{"compound": "gaseous Ir(NH2)3", "system": "name: triamidoiridium", "method": "ωB97M-V without VV10//ωB97X-D3(BJ)", "dipole moment [D]": 0.00}
{"compound": "w-Zn0.67Mg0.33O:Be with Be at 8.33% of cation sites", "system": "0 GPa, Zn28Mg16Be4O48 quasirandom supercell, single configuration", "method": "HSE", "remark": "this method missed its lab check", "calculated band gap (counting any defect levels) [eV]": 3.5}
{"compound": "isolated ZnO(0001) slab of 4 cation planes built from the P6_3mc wurtzite phase", "system": "bare, faces named by its polarization as cut", "method": "r2SCAN+rVV10", "remark": "not checked against measurements; the film left that phase as it relaxed, and what it became depends on the search", "excess stress per face along the cell's 3.23 Å edge (positive if tensile) [N/m]": -8.08, "excess stress per face perpendicular to the cell's 3.23 Å edge (positive if tensile) [N/m]": -8.07, "magnitude of the shear excess stress per face along the cell's 3.23 Å edge [N/m]": 0.00}
{"compound": "Ru at the Σ5 (310)[001] symmetric tilt grain boundary in fcc Cu", "system": "substituting for Cu, 1.24 solute atoms per nm²", "method": "LDA + Landauer transport", "remark": "the same calculation in r2SCAN missed its lab check on pure metals' clean boundaries; what a magnetic solute adds depends strongly on the functional; the functionals differ on the solute's moment; may not be converged; its magnetic state is unsure", "specific resistance of one spin channel alone (spin up) [fΩ m²]": 0.623, "specific resistance of one spin channel alone (spin down) [fΩ m²]": 0.623}
{"compound": "Pb(HO2)(H2O)4⁺ (aq)", "system": "roughly square pyramidal, singlet, ligand bound by 1 O, protonated at O; ligand, in any protonation state: peroxide", "method": "ωB97M-V/SMD//B3LYP-D4 with no outer waters", "HOMO energy [eV]": -9.224, "LUMO energy (may be a diffuse state) [eV]": 0.612, "continuum solvation energy [kJ/mol]": -356.3, "dipole moment (about the center of mass) [D]": 6.77}
{"compound": "TaSi2", "space_group": "P6_222", "system": "vacancy-mediated Au diffusion, replacing tantalum, with a tantalum-site vacancy as its partner", "method": "RPBE on r2SCAN geometries", "remark": "not checked against measurements; an upper bound; activation energies built on it missed their lab check", "migration barrier (along [010]) [eV]": 5.08, "upper bound on the migration barrier (within the (100) plane) [eV]": 5.19, "upper bound on the migration barrier (in all three dimensions) [eV]": 5.27, "top of the highest hop in which the guest moves (above the lowest guest-vacancy pair) [eV]": 4.16}
{"compound": "Ru", "space_group": "P6_3/mmc", "system": "Mo impurity on the (0001) surface, unreconstructed vicinal (01-19) surface, alternating A and B steps, mean terrace width 10.5 Å, Mo substituting for a surface Ru atom at the foot of the close-packed B step (triangular microfacet), one Mo per 8.1 Å of step length", "method": "RPBE on rescaled PBEsol geometries", "magnetic moment of Mo [μB]": 0.0}
{"compound": "clean amorphous InGaZnO4", "system": "surface Zn atom (bonded to 3 O, and to O of the adsorbate; 1.6 Å below the adsorbate-free surface's top heavy atom) beside intact adsorbed H2O, areal coverage of 0.86 per square nanometer", "method": "PBEsol ΔSCF on r2SCAN+rVV10 geometries", "remark": "its lab check passed, but had no case like this; one small patch, and a learned potential made the glass; its calibration, in a metal, may not carry over; at best metastable, as a reacted form is lower", "core-level Zn 2p3/2 binding energy (from the vacuum level of the adsorbate-free surface, calibrated to one measured line) [eV]": 1027.45}
{"compound": "the gas-phase reaction WHF4 → WF3 + HF", "method": "r2SCAN-D4//PBE0-D3(BJ)", "remark": "not checked against measurements", "reaction enthalpy at 298 K [kJ/mol]": 214.4}
{"compound": "amorphous In-Ga-Zn oxide (In:Ga:Zn = 3:1:2)", "system": "O atom (bonded to 3 Ga; 2.94 Å from the defect) at an O vacancy holding one H (charge +1; as H on metal; the missing O was bonded to 2 In and 1 Ga; nearest metals Ga at 1.8 Å, In at 2.2 Å, In at 2.4 Å, Ga at 3.4 Å and Zn at 3.5 Å)", "method": "r²SCAN", "remark": "such values missed their lab check; a learned potential made the glass", "quadrupole coupling C_Q of ¹⁷O [MHz]": 6.14, "field-gradient asymmetry η": 0.33}
{"compound": "bixbyite In2O3", "system": "point defect Mg_In, minimum-energy configuration at every charge state", "method": "HSE", "remark": "not checked against measurements", "lowest principal value of the elastic dipole (positive if it expands the crystal) (charge -1, Fermi level at the valence band top) [eV]": -4.2, "middle principal value of the elastic dipole (positive if it expands the crystal) (charge -1, Fermi level at the valence band top) [eV]": -4.2, "highest principal value of the elastic dipole (positive if it expands the crystal) (charge -1, Fermi level at the valence band top) [eV]": -3.6}
{"compound": "substitutional Ni on Si sites at the (110) twin boundary of MnP-type NiSi", "system": "one antisite atom per 0.68 nm²", "method": "r²SCAN", "remark": "not checked against measurements", "segregation energy from a substitutional site in bulk NiSi (negative if bound) (most stable site) [eV]": -1.03}
{"compound": "SiO2", "space_group": "P3_121", "system": "low-quartz structure, compression ∥ [2-1-10], zero lateral and shear stresses", "method": "r²SCAN", "transverse strain (perpendicular to the load and to [01-10], at 12% compressive strain) [%]": 0.6, "transverse strain (perpendicular to the load and to [01-10], at 14% compressive strain) [%]": 0.7, "transverse strain (perpendicular to the load and to [01-10], at 16% compressive strain) [%]": 0.9, "transverse strain (perpendicular to the load and to [01-10], at 18% compressive strain) [%]": 1.3, "transverse strain (perpendicular to the load and to [01-10], at 19% compressive strain) [%]": 1.5, "transverse strain (perpendicular to the load and to [01-10], at 20% compressive strain) [%]": 1.8}
{"compound": "loss of one H atom from adsorbed SiHI3 to the surface, forming SiI3* and H*, on Si-terminated WSi2(112) in the tetragonal phase", "method": "rev-vdW-DF2", "remark": "this method missed its lab check; a pose with a barely broken bond is lower; further bonds break past the saddle", "activation barrier from the adsorbed reactant [eV]": 0.17}
{"compound": "amorphous HfO2 surface bearing 6.7 OH groups per nm²", "system": "reaction OH* + SiMe3(NHSiMe3) → hmds* + H2O (SiMe3(NHSiMe3) = hexamethyldisilazane), supercell area of 1.19 nm²", "method": "optB88-vdW//r2SCAN+rVV10", "remark": "not checked against measurements; one patch of a glass that a learned potential made", "reaction energy (from the separated reactants to the adsorbed products) [eV]": -0.31, "reaction energy (from the separated reactants to the separated products) [eV]": 0.66, "reaction energy (from the separated reactants to the separated products, with the surface annealed) [eV]": 0.37, "desorption energy of the gaseous product [eV]": 0.97}
{"compound": "clean p(2×2) Ge(100) with tilted (buckled) surface dimers and adsorbed MoF6", "system": "molecular adsorption, coverage 0.78 nm⁻²", "method": "r2SCAN+rVV10", "remark": "partly dissociated, with a bond stretched by over 18%; the gap nearly closes, so it's sensitive to the cell and method", "deformation energy of the surface [eV]": 0.69, "deformation energy of the adsorbate [eV]": 2.44, "interaction energy of the deformed adsorbate and surface [eV]": -5.07, "nonlocal dispersion term of the adsorption energy [eV]": -0.28}
{"compound": "Si(100)-(2×1) with 0.5 ML NH2 and 0.5 ML H (one of each on every dimer, NH2 all on one side of the row)", "system": "band of the Mo-Cl stretch of Cl bonded to Mo (mixed with the wag of NH2 bonded to Si; 2 modes per cell) at the reacting site after the step N-H* + MoO2Cl2 → N-MoO2Cl* + HCl, simulation cell of 1.2 nm²", "method": "rev-vdW-DF2", "remark": "the product may have lower forms", "mean length of the stretching bonds [Å]": 2.287}
{"compound": "Al(C2H5)Br adsorbed on Al/Sc-terminated Al3Sc(111)", "method": "r2SCAN+rVV10//rev-vdW-DF2", "remark": "the same calculation in rev-vdW-DF2 missed its lab check", "formation energy (against Al(s), HBr(g), CH4(g) and H2(g)) [eV]": -0.98}
{"compound": "O vacancy in a sandwich of monoclinic HfO2(001) between Ti3AlC(001) electrodes", "system": "2.0 Å from the terminating plane of the electrode at interface 2, local bonding 1 Al + 2 Hf, density per area 7.5×10¹³ cm⁻²", "method": "LAK", "remark": "one site in one model; far spins add noise; not checked against measurements", "formation energy at the electrode's Fermi level (against O2 molecules) [eV]": 5.80, "scavenging energy to move this site's O into the electrode (negative if favourable) (between the electrode's inner atoms) [eV]": 1.95, "scavenging energy to move this site's O into the electrode (negative if favourable) (in a vacancy of C that the electrode already has) [eV]": 0.64, "energy to move this site's O to the nearer interface (negative if favourable) [eV]": 0.56}
{"compound": "amorphous oxide with a metal composition of In:Ga:Zn = 3:1:1", "system": "O atom (bonded to 1 In and 3 Zn; 3.93 Å from the defect) at interstitial H (charge -1; as H on metal; nearest metals In at 1.9 Å, In at 2.1 Å, In at 2.9 Å, In at 3.2 Å and In at 3.7 Å)", "method": "r²SCAN", "remark": "not checked against measurements; a learned potential made the glass; usually not the lowest form at this charge; includes a lasting rearrangement of the glass; without the cell's charged background, about 0.2 eV higher per unit of positive charge; with the core hole its sign may differ", "initial-state O 1s binding-energy shift (relative to its element's mean in the defect-free film) [eV]": -0.33, "initial-state O 1s binding-energy shift (relative to the same atom without the defect) [eV]": -0.28}
{"compound": "gaseous NbI3", "system": "10 Pa partial pressure, N2 buffer gas at 100 Pa", "method": "unimolecular rate theory on CCSD(T)//PBE0-D3(BJ)", "remark": "the same calculation in ωB97M-V missed its lab check on main-group rates", "log10 of an upper bound on the total one-step unimolecular decomposition rate in s⁻¹ (100 °C)": -25.5, "log10 of an upper bound on the total one-step unimolecular decomposition rate in s⁻¹ (200 °C)": -17.5, "log10 of an upper bound on the total one-step unimolecular decomposition rate in s⁻¹ (300 °C)": -12.5, "log10 of an upper bound on the total one-step unimolecular decomposition rate in s⁻¹ (400 °C)": -9.0, "temperature at which an upper bound on the total one-step unimolecular decomposition rate reaches 0.01 s⁻¹ [°C]": 780}
{"compound": "atomic H adlayer on Si-terminated TiSi(210) (b < c < a)", "system": "A = 0.97 nm²", "method": "rev-vdW-DF2", "remark": "not checked against measurements", "mean formation energy per adsorbate (14.4 per nm², against H2(g)) [eV]": -0.12, "mean formation energy per adsorbate (16.4 per nm², against H2(g)) [eV]": -0.10, "mean formation energy per adsorbate (20.5 per nm², against H2(g)) [eV]": -0.08, "mean formation energy per adsorbate (23.6 per nm², against H2(g)) [eV]": -0.07}
{"compound": "wurtzite AlN", "system": "point defect V_N, spin magnetic moments of 0 and 1 μB in charge states +1 and 0, respectively", "method": "HSE06 + one-dimensional multiphonon theory", "remark": "the carrier changes its orbital on the way; from an extrapolated curve; other routes probably dominate; such values missed their lab check badly, and real capture can be far faster", "direct multiphonon capture cross-section at 300 K (electron capture at charge +1) [cm²]": 1.5e-15, "direct multiphonon capture cross-section at 150 K (electron capture at charge +1) [cm²]": 2.6e-15, "direct multiphonon capture cross-section at 450 K (electron capture at charge +1) [cm²]": 1.2e-15, "direct multiphonon capture coefficient at 300 K (electron capture at charge +1) [cm³/s]": 3.3e-08, "activation energy of the capture cross-section near 300 K (electron capture at charge +1) [eV]": -0.02}
{"compound": "amorphous oxide with a metal composition of In:Ga:Zn = 1:2:1", "system": "H atom (neighbours Zn at 1.86 Å (which has 3 O), In at 2.09 Å (5 O); nearest O at 2.67 and 2.71 Å; H at 0.930 Å) at an O vacancy holding two H (charge +1; as H2; the missing O was bonded to 2 In, 1 Ga and 1 Zn; nearest metals Zn at 2.3 Å, In at 2.3 Å, In at 2.5 Å, Ga at 2.5 Å and In at 3.3 Å)", "method": "r²SCAN", "remark": "not checked against measurements; a learned potential made the glass; this form is never the stable one in HSE06", "isotropic ¹H hyperfine coupling [MHz]": 223, "principal ¹H hyperfine value (smallest in size) [MHz]": 210, "principal ¹H hyperfine value (middle in size) [MHz]": 215, "principal ¹H hyperfine value (largest in size) [MHz]": 244}
{"compound": "surface reaction Al(CH3)2Cl(ads) + CuCl(ads) → Al(CH3)2Cl2(ads) + Cu(ads) on Al-terminated θ-CuAl2(001)", "method": "harmonic transition-state theory on r2SCAN+rVV10//rev-vdW-DF2", "remark": "the same calculation in rev-vdW-DF2 missed its lab check on barriers; further bonds break past the saddle", "log10 of the forward rate constant in s⁻¹ (200 °C, per site at unit coverages)": 7.1, "log10 of the forward rate constant in s⁻¹ (300 °C, per site at unit coverages)": 7.9, "log10 of the forward rate constant in s⁻¹ (400 °C, per site at unit coverages)": 8.6}
{"compound": "O vacancy in the near-interface region of amorphous HfO2 on a single WSe2 layer", "system": "at a depth of 2.0 Å in amorphous HfO2 from interface 2, 3-fold coordinated by Hf", "method": "HSE06+D3(BJ)", "remark": "one site in one model; the defect moves or rebonds away from this site; a lower structure may be missing; this method missed its lab check", "transition level above valence band of monolayer WSe2 (+2/0) [eV]": 0.75, "transition level below conduction band of monolayer WSe2 (+2/0) [eV]": 1.00, "transition level above valence band of amorphous HfO2 (+2/0) [eV]": 3.04, "transition level below conduction band of amorphous HfO2 (+2/0) [eV]": 2.52}
{"compound": "β-Si3N4", "system": "nearest-neighbor P_Si–B_Si pair, charge +1, spin 1/2, about C1 symmetry, nucleus: B with 4 N at 1.56 to 1.71 Å, part of the defect, 1.71 Å from the atom with the most spin", "method": "HSE", "remark": "the sign means little, as η is near 1", "quadrupole coupling eQVzz/h of ¹¹B [MHz]": -1.05, "field-gradient asymmetry η": 0.93}
{"compound": "gas-phase ion-pair dissociation e⁻ + MoO2HCl → Mo(O)HCl⁺ (rearranged) + O⁻ + e⁻", "method": "r2SCAN-D4//ωB97X-D3(BJ)", "remark": "not checked against measurements", "thermochemical threshold energy at 0 K [eV]": 13.60}
{"compound": "an O vacancy holding one H in amorphous Ga-Zn oxide (Ga:Zn = 1:1)", "system": "mean over sites, Fermi level at the conduction band minimum, against ½O2 and ½H2", "method": "HSE", "remark": "a learned potential made the glass; not checked against measurements", "formation energy (charge +1) [eV]": 3.92}
{"compound": "Th3P4-type La3Se4", "system": "structure optimized with r2SCAN", "method": "r2SCAN + spin-orbit coupling", "remark": "without dispersion, so weakly bound layers or chains may lie too far apart", "mean Fermi velocity [×10⁵ m/s]": 2.11}
{"compound": "Ti2Cd", "space_group": "I4/mmm", "system": "structure optimized with r2SCAN", "method": "HSE", "mean Fermi velocity [×10⁵ m/s]": 4.94}
{"compound": "amorphous HfO2 between TiN(001) electrodes with 5.2 more O per nm²", "system": "Ti atom (bonded to 2 O at 1.74 to 1.86 Å and 2 N at 1.96 to 2.00 Å; 1.6 Å from the defect's centre; 1.0 Å outside the electrode's outer plane) at a Ti vacancy (in the electrode's outer plane) in a stack", "method": "r²SCAN", "remark": "one small model of the interface; the stack has a lower, rebuilt form; atoms move off their sites", "Bader charge of Ti (ground state) [e]": 2.19}